Simulation summary

NiSb on BeTe(001) / r2SCAN with HSE06 band edges (remark: this method failed a lab check: a barrier's change between two contacts on one III–V crystal; this method failed a lab check: a barrier's change between two nitrides or other such compounds on Si or Ge) / n-SBH 1.80 eV / p-SBH 0.606 eV
tetragonal ZrSiO4 (110) contacted by hexagonal Ti (10-10) / r2SCAN+rVV10 with HSE06 band edges (remark: this method failed a lab check: a barrier's change between two metals on one substrate) / n-SBH 1.43 eV / p-SBH 5.06 eV
InAs (110) contacted by Tl / r2SCAN with HSE06 band edges (remark: this method failed a lab check: a barrier's change between two contacts on one III–V crystal; this method failed a lab check: a barrier's change between two nitrides or other such compounds on Si or Ge) / n-SBH -0.304 eV / p-SBH 0.554 eV
1L-MoSi2N4 supported on TaS2 / r2SCAN+rVV10 with HSE06 band edges (remark: this method failed a lab check: a barrier's change between two contacts, against spectra) / n-SBH 1.97 eV / p-SBH 0.408 eV